Within r2SCAN+rVV10, RbSbTeSe [P1, triclinic] is found to have a magnetic moment of 0.00 μB/atom.
Within r2SCAN+rVV10, NaGa₃SnP₄ [P3m1, trigonal] is found to have a magnetic moment of 0.00 μB/atom.
FeSbO₄ [Cmmm, orthorhombic] was studied in r2SCAN+U, where its magnetic moment equals 0.00 μB/atom.
RbHgAlSe₃ [P2₁/c, monoclinic] was studied in DFT-r2SCAN, where its magnetic moment equals 0.00 μB/atom.
Within r2SCAN+rVV10, Ga₃AsS₃ [Cm, monoclinic] is found to have a magnetic moment of 0.00 μB/atom.
K₂HgGeTe₄ [I-42m, tetragonal] was studied in DFT-r2SCAN, where its magnetic moment equals 0.00 μB/atom.
Within DFT-r2SCAN, Y7ScO12 [C2/c] is found to have a magnetic moment of 0.00 μB/atom.
Within DFT-r2SCAN, Bi₁₂TiO₂₀ [I23, cubic] is found to have a magnetic moment of 0.00 μB/atom.
Within r2SCAN+rVV10, TiTeS [P3m1, trigonal] is found to have a magnetic moment of 0.00 μB/atom.
Within DFT-r2SCAN, β-MgMoO₄ is found to have a magnetic moment of 0.00 μB/atom.
Cu₂HgTiSe₄ [I-42m, tetragonal] was studied in DFT-r2SCAN, where its magnetic moment equals 0.00 μB/atom.
Within DFT-r2SCAN, HfMn₆GaSn₅ [P-6m2, hexagonal] is found to have a magnetic moment of 0.00 μB/atom.
Rb₃As₄OBr₂Cl₄F₇ [P1, triclinic] was studied in DFT-HSE06, where its magnetic moment equals 0.00 μB/atom.
Within DFT-HSE06, Ga₅O₃(BO₃)₃ [R-3c, rhombohedral] is found to have a magnetic moment of 0.00 μB/atom.
Ca₃Y₂C₁₀ [Immm, orthorhombic] was studied in DFT-r2SCAN, where its magnetic moment equals 0.00 μB/atom.
PtGeS [P2₁3, cubic] was studied in r2SCAN+rVV10, where its magnetic moment equals 0.00 μB/atom.